Simulation summary

formula	case	theory	Hf 6s share of the orbital emptied by vertical ionization [%]	Hf 5d share of the orbital emptied by vertical ionization [%]	share of the orbital emptied by vertical ionization that lies outside the free atoms' occupied shells [%]	root-mean-square radius of the orbital emptied by vertical ionization [Å]
gaseous HfCl2	name: hafnium dichloride	ωB97M-V//ωB97X-D3(BJ)	58	37	4	1.7